{"compound": "amorphous WO3 with 4.1 OH per nm² (a model of tungsten's native oxide)", "system": "reaction O-H* + MoCp2H2 → O-MoH2(C5H5)* + CpH (MoCp2H2 = bis(cyclopentadienyl)dihydridomolybdenum), 1.46 nm² cell, gas at 10 Pa", "method": "transition-state theory on r2SCAN+rVV10", "remark": "not checked against measurements; one patch of a glass that a learned potential made", "activation energy from the local Arrhenius slope for gaseous product desorption at 250 °C [eV]": 1.19, "log10(A_des / s⁻¹) for the gaseous product at 250 °C": 19.0, "250 °C desorption rate constant of the gaseous product, as log10(k/s⁻¹)": 7.5}
{"compound": "CH3CH(CH3)NCHCHNC(CH2)CH3 on the mixed nickel/silicon-terminated NiSi (111) surface", "method": "optB88-vdW//rev-vdW-DF2", "remark": "the same calculation in rev-vdW-DF2 missed its lab check", "binding energy to the surface (negative if bound) [eV]": -4.27, "reaction energy to form it from the gases CH4, NH3 and H2 [eV]": 5.21}
{"compound": "an adlayer of Al(CH3) on Al-terminated Al3Ta(110)", "system": "1.4 nm² cell", "method": "optB88-vdW//rev-vdW-DF2", "remark": "not checked against measurements", "average formation energy per adsorbate at a coverage of 0.7 nm⁻², relative to bulk Al and gas-phase CH4 and H2 [eV]": 0.58, "average formation energy per adsorbate at a coverage of 5.7 nm⁻², relative to bulk Al and gas-phase CH4 and H2 [eV]": 0.13, "average formation energy per adsorbate at a coverage of 8.6 nm⁻², relative to bulk Al and gas-phase CH4 and H2 [eV]": 0.12, "average formation energy per adsorbate at a coverage of 9.3 nm⁻², relative to bulk Al and gas-phase CH4 and H2 [eV]": 0.20, "average formation energy per adsorbate at a coverage of 10.0 nm⁻², relative to bulk Al and gas-phase CH4 and H2 [eV]": 0.30, "average formation energy per adsorbate at a coverage of 11.5 nm⁻², relative to bulk Al and gas-phase CH4 and H2 [eV]": 0.52}
{"compound": "surface reaction CH3OH(ads) + O(ads) → CH3O(ads) + OH(ads) on Mo(321)", "method": "rev-vdW-DF2", "remark": "not checked against measurements", "ΔE_r (each adsorbed species calculated separately) [eV]": -0.95}